crystal & space group & functional & E_form [eV atom⁻¹] \\
\hline
Ga4Si9P10Te3 & P42/mmc & r²SCAN+rVV10 & -0.16 \\
LaZn₂AlSi & Imm2 & r²SCAN+rVV10 & -0.51 \\